Simulation summary

## fluorine at the Σ9 (114)[1-10] symmetric tilt grain boundary in bcc tungsten, Γ = 1/0.85 atoms/nm²
r2SCAN results
remark: not checked against measurements
free-surface segregation energy from a substitutional site in bulk W (negative if bound) (solute at its most stable site on either fracture surface): -7.30 eV

## F at the coincidence boundary between W (001) and TiN (001), one solute per 0.80 nm² of interface, lattice-matched at 8:9 surface cells with a 45° twist, mismatch strain of -0.2% and -0.2% taken up by TiN
r2SCAN results
remark: not checked against measurements; an idealized interface, with no sites tried inside the TiN
free-surface segregation energy from a substitutional site in bulk W (negative if bound) (solute on the W fracture surface): -7.21 eV